## ordered Hf$_{0.5}$Zr$_{0.5}$O$_{2}$ (P2$_{1}$, monoclinic), P$_\text{O}$ defect, ordered alloy, 2a site coordinated by 2 Zr, 1 Hf and 1 O at an average distance of 2.21 Å, chemical potentials set to those of the pure elements
r²SCAN with HSE06 band edges results
remark: not checked against measurements
ΔH$_{f}$ (E$_{F}$ = E$_{VBM}$ + E$_{g}$/2): 8.05 eV
preferred defect charge q with the electron chemical potential at mid-gap: 1 e

## amorphous mixed oxide of indium, gallium and zinc in the atomic proportions 3:1:1, H atom (of a hydroxyl; nearest O at 1.000 and 1.65 Å; its O has Zn at 1.99 Å (which has 4 O), In at 2.13 Å (5 O), Zn at 2.41 Å (5 O)) at interstitial H (charge +1; as a hydroxyl; nearest metals Zn at 2.4 Å, Zn at 2.4 Å, In at 2.6 Å, Zn at 2.8 Å and Zn at 2.9 Å)
DFT (r2SCAN) results
remark: such values missed their lab check, which had only other elements; a learned potential made the glass
²H quadrupole coupling C_Q (eQV_zz/h): 0.193 MHz
asymmetry η$_{Q}$ of the quadrupole coupling tensor: 0.04

## PtLuAs (P6$_{3}$/mmc, hexagonal), r2SCAN-optimized geometry
r²SCAN + SOC results
product of bulk resistivity and electron mean free path for current along a, with constant mean free path: 44.2 ×10⁻¹⁶ Ω m²
c-axis ρ₀λ figure of merit in the constant-mean-free-path approximation: 16.5 ×10⁻¹⁶ Ω m²
resistivity-mean free path product ρλ in the constant-λ approximation (from the orientationally averaged conductivity): 28.3 ×10⁻¹⁶ Ω m²

## In(EtCp) adsorbed on α-cristobalite SiO2(101) with 4.9 single silanols per nm², coverage 0.61 per nm², intact
RPBE-D3//r²SCAN+rVV10 results
remark: the same calculation in r2SCAN+rVV10 missed its lab check
adsorption energy, defined as E(adsorbate/surface) − E(surface) − E(free adsorbate): -0.69 eV

## an isolated pair of neutral Pd and W atoms, lowest electronic state found, spin-unrestricted
scalar-relativistic r²SCAN results
⟨S²⟩ at 1.5 Å: 2.01
⟨S²⟩ at 1.6 Å: 6.03
⟨S²⟩ at 1.8 Å: 6.04
⟨S²⟩ at 2 Å: 6.03
⟨S²⟩ at 2.2 Å: 6.05

## amorphous Si$_{3}$N$_{4}$ with surface densities of 4.3 NH$_{2}$ and 4.3 NH per nm², reaction [CH3O3S]* + MoO2Cl2 → Cl* + [CH3O3S]MoO2Cl at a full inhibitor layer of methanesulfonic acid (bound by MeSO3H + NH2* → CH3SO3* + NH3; 3.4 per nm²), less one molecule per cell,, in-plane cell area 1.16 nm², pressure of the gas 10 Pa
transition-state theory on r²SCAN+rVV10 results
remark: not checked against measurements; its edge-sharing tetrahedra may be unusually reactive; one patch of a glass that a learned potential made; the slab has a lower form; with estimated vibrations
log10(ν / s⁻¹) of the reaction out of the adsorbed state at 400 °C: 13.2
log k (base 10, k in s⁻¹) for the surface reaction from the adsorbed state at 400 °C: -5.3

## CH$_{3}$NHC* ⟶ CH$_{2}$NHC* + H* at the Ni-terminated (100) facet of δ-phase Ni$_{2}$Si (lattice constants b < a < c)
rev-vdW-DF2 results
remark: this method missed its lab check
barrier height from the adsorbed reactant to the transition state: 1.03 eV

## Pt2Mo-type Ni$_{2}$V (Immm, orthorhombic), (111) surface orientation, [1-10] transport direction, no grain boundaries, purely diffuse surface scattering
r²SCAN + a Boltzmann size-effect model results
remark: not checked against measurements; its bulk resistivity comes from a calculation that missed its lab check
resistivity at 295 K for a film thickness of 5 nm: 18.8 μΩ·cm
resistivity at 295 K for a film thickness of 10 nm: 15.5 μΩ·cm
resistivity at 295 K for a film thickness of 20 nm: 13.8 μΩ·cm

## the reaction cyclo[CH2CH2CH2CH2CH2CH2CH2CH]* → cyclo[CH2CH2CH2CH2CH2CH2CHCH]* + H* on Ir(111)
harmonic transition-state theory on r²SCAN+rVV10//rev-vdW-DF2 results
remark: the same calculation in rev-vdW-DF2 missed its lab check on barriers
log10 of the forward rate constant in s⁻¹ at 200 °C: 9.9
log10 of the forward rate constant in s⁻¹ at 300 °C: 10.5
log10 of the forward rate constant in s⁻¹ at 400 °C: 11.0
log10 of the reverse rate constant in s⁻¹ at 300 °C, per site at unit coverages: 5.1

## 4H-SiC, O$_\text{i}$–N$_\text{i}$ center, polytype 4H, total charge Q = -1, local symmetry Cs
DFT (r2SCAN) results
length of the defect's N-C bond: 1.416 Å
length of the defect's O-C bond: 1.430 Å
net integrated spin magnetization: 0 μB

## CCHCCCH(C)O adsorbate on Ru(10-15)
r²SCAN+rVV10//rev-vdW-DF2 results
remark: the same calculation in rev-vdW-DF2 missed its lab check
E$_{f}$ [CH$_{4}$(g)/H$_{2}$O(g)/H$_{2}$(g) reference]: 7.34 eV

## octafluorocyclobutane adsorbed on fluorinated monoclinic HfO2(001), with 7.6 bridging F per nm², 0.95 intact molecules per nm²
RPBE-D3//r²SCAN+rVV10 results
remark: not checked against measurements; one of several forms of this termination; the surface is metastable, as it has a lower form
adsorption energy, defined as E(adsorbate/surface) − E(surface) − E(free adsorbate): -0.23 eV